monoclinic Ge7S2SeTe4 (Cm), neutral sulfur on the germanium site (SGe) (site 7 of 7), 42-atom supercell, referenced to the pure elements by DFT (PBEsol) => E_form 1.05 eV
Ba5ZnIn2, (010) surface slab, around 7 Å in thickness, indices relative to the ordered structure's axes by WC => DOS within ~0.2 eV of EF 0.845 states/eV per atom
rhombohedral ordered Cd0.75Zn0.25S (R3m), lithium on the zinc site (LiZn), substitution level 1/4 by DFT (PBEsol) => computed max. energy gap near EF 1.272 eV, computed energy separation between the highest filled and lowest empty states 0.000 eV
monoclinic YScAsTe (Cm) by r2SCAN+D3(BJ)-ATM+SOC (remark: doubtful: it includes the strain energy of another functional's geometry) => E_mix (ref. Sc2AsTe and Y2AsTe, both R-3m) 16.89 meV/atom
ZrAuZn2, (110) surface slab, thickness of about 9 Å, with substitution of the outermost Zn by Ag by r2SCAN meta-GGA => DOS within ~0.2 eV of EF 0.579 states/eV per atom
orthorhombic MoCoP (Pnma), (100) facet, 11.5 Å slab by HSE06 hybrid DFT => work function φ 4.97 eV
tetragonal Ba2Sr2SO3 (I4/mmm) by DFT (PBEsol) => V/N 22.1 Å^3/atom
AuSi7C8 (P1), middle pair by r2SCAN+rVV10 (remark: doubtful: it includes the strain energy of another functional's geometry) => pair interaction energy (negative = attractive) 0.015 eV
hexagonal Zr3Ti2Sb3 (P6_3/mcm), niobium on the titanium site (NbTi), substitution level 1/8 by r2SCAN meta-GGA => unit cell dimension a 8.297 Å, lattice parameter c 5.588 Å, mean dopant–neighbour distance over the 8 closest atoms 2.895 Å, ΔV/V (per-atom volumes) 0.272 %
trigonal LaCu2P2 (P-3m1) by HSE06 hybrid DFT => computed band-gap energy 0.00 eV
orthorhombic Pd3Cu3Au2 (Cmmm) by PET-OMAD-S (machine-learned potential) => formation enthalpy -0.10 eV atom⁻¹
tetragonal Yb2CdS4 (I4_1/amd) by r2SCAN meta-GGA (remark: doubtful: the average over energy may be far from the value at the Fermi level itself, and can even change the other way) => DOS within ~0.4 eV of EF 3.038 states/eV per atom
orthorhombic PtTe5 (Cmmm) by optPBE-vdW (remark: doubtful) => DOS within ~0.4 eV of EF 0.309 states/eV per atom
orthorhombic Sr2ZnP2 (Ibam) by r2SCAN meta-GGA => computed band-gap energy 1.04 eV
hexagonal Zr5Pb3P (P6_3/mcm) by r2SCAN meta-GGA => unit cell dimension a 8.684 Å, lattice parameter c 6.049 Å
TiCrAs (P-62m), Al substituting for As (next to 6 Cr and 3 Ti), 1 in 9 by HSE06 hybrid DFT (remark: doubtful) => total magnetization of the cell 5.599 μ_B
monoclinic Pd2TeSeI4 (Pm) by r2SCAN+D3(BJ) => DOS within ~0.4 eV of EF 0.231 states/eV per atom, E_mix (ref. PdTeI2 and PdSeI2, both P21/m) 6.543 meV/atom
PdPtSb2 (P-3m1), Si substituting for Sb, 1 in 18 by r2SCAN meta-GGA => substitution energy -0.32 eV
tetragonal BaSrFe2O6 (P4/mmm), neutral barium vacancy (VBa), simulation box of 40 atoms by MS-B86bl => DOS within ~0.4 eV of EF 0.255 states/eV per atom, spin polarization near the Fermi level -18.25 %, maximum spin magnetic moment on a single atom 3.175 μ_B
monoclinic FrAg2CuSe2 (C2/m), lead on the silver site (PbAg), substitution level 1/8 by DFT (PBEsol) (remark: doubtful: the moment doesn't fit the electron count, so bands are partly filled on this k-mesh) => total magnetization of the cell 0.553 μ_B, maximum spin magnetic moment on a single atom 0.132 μ_B
tetragonal Mg4LaIr2 (P4_2/mnm), (100) facet, 12.6 Å slab by HSE06 hybrid DFT => DOS within ~0.2 eV of EF 0.340 states/eV per atom
monoclinic Ba2CaPbSe4 (P2/m) by HSE06 hybrid DFT => computed band-gap energy 2.75 eV
triclinic LaNiCu11 (P-1), neutral copper vacancy (VCu) (next to 8 Cu and 2 Ni), 26-atom supercell, referenced to the pure elements by HSE06 hybrid DFT (remark: doubtful: it includes the strain energy of another functional's geometry) => E_form 0.98 eV
tetragonal GdOs2Si2 (I4/mmm) by DFT (PBEsol) => DOS within ~0.2 eV of EF 0.605 states/eV per atom, spin polarization near the Fermi level -11.94 %, maximum spin magnetic moment on a single atom 7.006 μ_B
NbFe3Ga2 (P-3m1) by DFT (PBEsol) => bulk modulus K 219 GPa
trigonal RuCo (P3m1), iridium on the cobalt site (IrCo) (site 3 of 5), dopant: Ir, 20% by DFT (PBEsol) => DOS within ~0.4 eV of EF 1.076 states/eV per atom, spin polarization near the Fermi level -5.92 %, total magnetization of the cell 4.817 μ_B, maximum spin magnetic moment on a single atom 1.461 μ_B
tetragonal V2WRh (P4/mmm), (110) facet, 6.4 Å slab by r2SCAN+SOC => work function φ 4.68 eV
trigonal SrMn2Sb2 (P-3m1) by TM => maximum spin magnetic moment on a single atom 4.054 μ_B
orthorhombic ordered Mg1.875Cd0.125Rh (Imm2) by r2SCAN meta-GGA => unit cell dimension a 8.747 Å, length of lattice vector b 11.72 Å, lattice parameter c 8.666 Å
Zr4C3Si (P63/mmc), neutral C interstitial, 64-atom cell, from the pure elements by r2SCAN meta-GGA (remark: doubtful) => E_form 0.85 eV
cubic Cs2KRhCl6 (Fm-3m), neutral cesium on the potassium site (CsK), 40-atom supercell, referenced to the pure elements by PET-OMat-S (machine-learned potential) => E_form 0.38 eV
Ge5Si (P2/m), neutral Ge vacancy (site 1 of 5), 72-atom cell by r2SCAN meta-GGA => average nearest-neighbor outward relaxation at the defect site -0.258 Å, max. displacement of host atoms 0.314 Å